Crystal	System	Theory	Remark	Change in formation energy at a hydrostatic volume change of -1.5% (charge 0) [meV]	Change in formation energy at a hydrostatic volume change of +1.5% (charge 0) [meV]	Change in formation energy at -2% biaxial strain in the (001) plane in the most favourable orientation (charge 0) [meV]	Change in formation energy at +2% biaxial strain in the (001) plane in the most favourable orientation (charge 0) [meV]	Change in formation energy at -1% strain under uniaxial stress along [110] in the most favourable orientation (charge 0) [meV]	Change in formation energy at +1% strain under uniaxial stress along [110] in the most favourable orientation (charge 0) [meV]
diamond cubic Si	Zn substitutional complexed with a Zn substitutional, ground-state structure at each charge state q	HSE06	the spin is unsure	60	-66	41	-161	-20	-63